First-principles data

Compound & Space group & Method & Remark & Enthalpy of formation [eV per atom] & lab value \\
\hline
K3InBr4 & I4/mmm, tetragonal & DFT-HSE06 & - & -1.6 & - \\
Nb4Ru & C2/m, monoclinic & MACE-MPA-0 (machine-learned potential) & - & -0.1 & - \\
ordered AgBS0.5Se1.5 & P1, triclinic & PET-OMAD-S (machine-learned potential) & - & -0.1 & - \\
La4PtPd3 & Pmm2, orthorhombic & optB88-vdW & doubtful: it includes the strain energy of another functional's geometry & -1.0 & - \\
Mg2CuF8 & C2/m & DFT-PBEsol & - & -2.3 & - \\
marcasite-type nickel diselenide & - & DFT (LDA) & doubtful: it includes the strain energy of another functional's geometry & -0.3 & NiSe2 (Pa-3): formation enthalpy = -26 kcal/mol (298 K) \\
RbMnVCl6 & P312, trigonal & DFT-r2SCAN & - & -1.8 & - \\
wolframite-type scandium niobate & - & DFT-PBEsol & - & -3.2 & - \\
LaSeO & Cmce, orthorhombic & vdW-DF2 & doubtful: it includes the strain energy of another functional's geometry & -2.7 & - \\
Hf8Ni6CuAu & Cm, monoclinic & DFT-r2SCAN & - & -0.4 & - \\
K2IrCl2Br4 & C2/m, monoclinic & SevenNet-0 (machine-learned potential) & - & -1.2 & - \\
Ba5Mg4Ga & P4/mmm, tetragonal & r2SCAN+SOC & doubtful: it includes the strain energy of another functional's geometry & -0.1 & - \\
Nb2RhAl3 & P63/mmc, hexagonal & PET-OMat-S (machine-learned potential) & - & -0.6 & - \\
Ti3Cu3O & Fd-3m & SevenNet-l3i5 (machine-learned potential) & - & -0.9 & - \\
La6Co2N & C2/m, monoclinic & DFT-HSE06 & doubtful: it includes the strain energy of another functional's geometry & -0.2 & - \\
Zn3SSeTe & Imm2, orthorhombic & DFT-PBEsol & - & -0.6 & - \\
Sc3Rh2Al & P4/mmm, tetragonal & PET-OMAD-S (machine-learned potential) & - & -0.8 & - \\
Tl4InI5 & Immm, orthorhombic & mBEEF & doubtful: it includes the strain energy of another functional's geometry & -0.8 & - \\
V4WRu & Cmmm, orthorhombic & DFT-r2SCAN & - & -0.3 & - \\
Sn2PtS6 & C2/m, monoclinic & rev-vdW-DF2 & - & -0.5 & - \\
KTaN2 & I-42d, tetragonal & r2SCAN+rVV10 & - & -1.1 & - \\
Cu4GaGe & Imma, orthorhombic & PET-MAD-S 1.6 (machine-learned potential) & - & 0.0 & - \\
Hf2TaTiO8 & C222 & DFT-HSE06 & - & -3.4 & - \\
LiCu2Si & Fm-3m, cubic & DFT-HSE06 & doubtful: it includes the strain energy of another functional's geometry & -0.2 & - \\